With r2SCAN+rVV10, we obtain for the reaction O-H* + Sn(OMe)4 → O-Sn(OMe)3* + MeOH (first ligand exchange) on α-cristobalite SiO<sub>2</sub>(101) with a single-silanol surface concentration of 4.9 × 10¹⁴ cm⁻² (1.63 nm² supercell) a zero-point correction to the activation barrier (from the adsorbed state) of -0.09 eV, a zero-point correction to the transition-state energy (relative to the separated reactants) of -0.05 eV, a zero-point correction to the adsorption energy before reaction of 0.03 eV and a zero-point correction to the reaction energy (from the separated reactants to the separated products) of -0.01 eV. With r2SCAN+rVV10, we obtain for the reaction B2H6(g) → BH3* + BH3* (dissociative adsorption; the two halves go to neighbouring atoms of two dimers in one row) at whichever two nearby dimer atoms give the lowest path (bare Ge and bare Ge) on clean (001) surface of germanium with 2×1 periodicity (2.56 nm² surface cell) a zero-point correction to the activation barrier (from an intermediate) of -0.10 eV, a zero-point correction to the transition-state energy (relative to the separated reactants) of -0.14 eV, a zero-point correction to the adsorption energy before reaction of 0.02 eV and a zero-point correction to the reaction energy (from the separated reactants to the product) of -0.12 eV. Calculations on the reaction N-ZrCl3* + NH3 + NH3 → N-ZrCl2(NH2)* + NH3·HCl (co-reactant's ligand exchange; following N-H* + ZrCl4 → N-ZrCl3* + HCl; the grafted Zr is bonded to one N and three NH2 of the surface) on β-Si<sub>3</sub>N<sub>4</sub>(0001) surface with 6.0 NH<sub>2</sub>/nm² and 6.0 NH/nm² (1.50 nm² surface cell) with r2SCAN+rVV10 yield a zero-point correction to the activation barrier (from the adsorbed state) of 0.07 eV, a zero-point correction to the transition-state energy (relative to the separated reactants) of 0.20 eV and a zero-point correction to the co-adsorption energy of both molecules before reaction of 0.13 eV. Calculations on the reaction O-Al(OiPr)2* + H2O → O-Al(OH)(OiPr)* + iPrOH (co-reactant's ligand exchange; following O-H* + Al(OiPr)3 → O-Al(OiPr)2* + iPrOH; the grafted Al is bonded to one O and two OH of the surface) on hydroxylated α-Al<sub>2</sub>O<sub>3</sub>(0001) surface (15.3 bridging OH nm⁻²) (1.37 nm² surface cell) with r2SCAN+rVV10 yield a zero-point correction to the activation barrier (from the adsorbed state) of -0.10 eV, a zero-point correction to the transition-state energy (relative to the separated reactants) of 0.02 eV, a zero-point correction to the adsorption energy before reaction of 0.12 eV and a zero-point correction to the reaction energy (from the separated reactants to the separated products) of 0.09 eV.